Crystal; Space group; System; Method; V/N [Å³ per atom]
barium calcium titanium oxide (BaCaTi₂O₆); P4mm; +1% [110] uniaxial strain; rigid-ion Morse (force field); 12.2
GeSiCSn; Pmm2; under an applied pressure of 8 GPa; PBE+D3; 17.0